[DFT-PBEsol] Ta2Mn2FeAl in Cmcm: heat of formation = -0.3 eV/atom